Computed values

r²SCAN+rVV10 run on pristine monoclinic HfO2(-111) slab after adding 5.3 HCl per nm² as adsorbate, 1.31 nm² supercell (remark: a rebuilt layer, which a real surface needn't reach) finished: pre-modification mean Bader charge of surface Hf that becomes bonded to 1 added Cl = 2.69 e, q_Hf from Bader analysis, averaged over surface Hf with 1 bonded added Cl, after modification = 2.69 e, average backbond length to O before the modification for surface Hf bound to 1 of the added Cl (intact backbonds only) = 2.154 angstrom, post-modification average Hf–O back-bond distance (unbroken bonds) at surface Hf sites with 1 added Cl = 2.131 angstrom